Computed values

Formula; System; Functional; Remark; Outward translational energy of desorbed Cl3Si (estimated, 4.685 eV recoil) [eV]; Outward translational energy of desorbed Cl3Si (estimated, 5.323 eV recoil) [eV]; Outward translational energy of desorbed Cl3Si (estimated, 6.193 eV recoil) [eV]; Outward translational energy of desorbed Cl3Si (estimated, 6.534 eV recoil) [eV]
Si(100)(2×1) with H–Si–Si–H dimers after taking up 3.4 × 10¹⁴ HCl/cm²; recoil ejection of Cl from the surface, outermost Cl coordinated to 1 Si of the surface, kicked straight out along the normal, lateral cell area 1.18 nm², 0 K; r2SCAN molecular dynamics; not checked against measurements; 0.04; 0.41; 0.48; 0.41